DFT results

* substitutional H on the O site in the TiN(111)/m-HfO2(001)/TiN(111) metal–insulator–metal stack, 2.0 angstrom from the electrode's outer atomic plane at interface no. 1, bonding partners 2 Hf and 1 Ti, 6.3×10¹³ per square centimetre: PBEsol (remark: one site in one model; the oxide holds a little charge at the Fermi level; only its sign was checked against measurements) shift of the electron barrier (positive if the effective work function rises) -0.05 eV
* F_i in an m-HfO2(001) stack with Ti3AlC(001) electrodes on both sides, N = 7.5×10¹³ cm⁻², 2.0 Å from the electrode's outermost plane at interface 1: HSE06 (remark: one site in one model; includes a false magnetism of the electrode; only its sign was checked against measurements) shift of the electron barrier (positive if the effective work function rises) 0.02 eV
* H_O in the TiN(001)–m-ZrO2(010)–TiN(001) capacitor stack with 5.5 surplus O per nm², 2.0 angstrom from the electrode's outer atomic plane at interface no. 1, bonding partners 1 Ti and 2 Zr, 9.2×10¹³ per square centimetre: LAK (remark: one site in one model; the defect moves or rebonds away from this site; includes another atom's leaving its site; includes a wider rearrangement of the stack; only its sign was checked against measurements) shift of the electron barrier (positive if the effective work function rises) -0.07 eV
* interstitial F in a stack of orthorhombic Hf0.5Zr0.5O2 between TiN(111) electrodes with 5.6 more O per nm², in the electrode, 1.6 Å from interface 1, 6.3×10¹³ cm⁻²: HSE06 (remark: one site in one model; the defect moves or rebonds away from this site; run without spin; only its sign was checked against measurements) shift of the electron barrier (positive if the effective work function rises) 0.15 eV